Within r2SCAN+rVV10, the reaction Ru(tmm)(CO)3 → Ru(tmm)(CO)2* + CO* (Ru(tmm)(CO)3 = tricarbonyl(trimethylenemethane)ruthenium) at a full inhibitor layer of ethanol (bound by EtOH → C2H5O* + ½ H2; 4.7 per nm²), less one molecule per cell, on bare copper(111) (1.48 nm² of surface per supercell) (remark: the inhibitors move aside, over an unknown barrier) is found to have a d(Ru–C) of the reacting pair at the TS of 2.66 Å and a d(C–Cu) of the reacting pair at the TS of 1.91 Å.